According to optB88-vdW, Zr₅Sc₃Si (space group Fmm2) (remark: doubtful: it includes the strain energy of another functional's geometry) has a mixing energy relative to Sc₈Si and Zr₈Si in the I4/mmm structure of -4.447 meV atom⁻¹.